Simulation summary

At the hybrid DFT (HSE06) level, B₃Ba₄N₆Na in Im3̄m, No. 229 shows a theoretical energy gap of 3.21 eV. At the hybrid DFT (HSE06) level, CSc₂Se in R3̄m, No. 166 shows a theoretical energy gap of 0.00 eV.